{"compound": "InGaAl2O6", "space_group": "#146", "method": "DFT (LDA)", "calculated lowest direct bandgap [eV]": 3.262}
{"compound": "InAlSb2", "space_group": "#160", "system": "uniaxially strained by -1% along [0001]", "method": "DFT-PBEsol", "calculated lowest direct bandgap [eV]": 0.210}